{"compound": "cubic ordered Ga0.25Al0.75P", "space_group": "P-43m", "system": "Cd atom occupying an Al lattice site, atomically ordered alloy", "method": "DD-RSH-CAM", "d_NN(Cd–P) at q = 0 [Å]": 2.49, "distance of the Cd atom from the lattice site, charge 0 [Å]": 0.09, "d_NN(Cd–P) at q = -1 [Å]": 2.52, "distance of the Cd atom from the lattice site, charge -1 [Å]": 0.01}